Computed values

Compound  System  Functional  Remark  Result
TiSi$_{2}$ (Strukturbericht C54), (011) twin boundary, C on Si site  one solute atom per 1.13 nm², with a the shortest axis and c the longest  PBEsol  not checked against measurements  E$_{seg}$ at the most stable segregation site, relative to a substitutional site in bulk TiSi$_{2}$ (negative if bound) -0.78 eV
S substituting for Si at the coincidence interface of C54 TiSi2(001) with Ti-terminated TiN(111)  substituting for Si 1.3 Å from the interface plane, one solute atom per 1.38 nm², matched at 7:19 surface cells, rotated by 4.2°, TiN strained by -3.1% and -3.6%, with a the shortest axis and c the longest  r2SCAN  not checked against measurements; an idealized interface, with no sites tried inside the TiN; may not be fully relaxed; the host has moments that may be an artifact; the interface was relaxed in a higher electronic state  segregation energy from substitutional solution in the TiSi$_{2}$ bulk (negative when the solute is bound) -0.56 eV
C occupying an interfacial Si site in the coherent C54 TiSi$_{2}$(001)/O-terminated α-quartz SiO$_{2}$(0001) heterostructure  one solute atom per 0.59 nm², matched at 1:1 surface cells, rotated by 0.1°, SiO2 strained by -2.9% and -3.4%, with a the shortest axis and c the longest  RPBE  not checked against measurements; an idealized interface, with no sites tried inside the SiO2; the solute relaxes over 1 Å off that site  E$_{seg}$ at the most stable segregation site, relative to a substitutional site in bulk TiSi$_{2}$ (negative if bound) -3.02 eV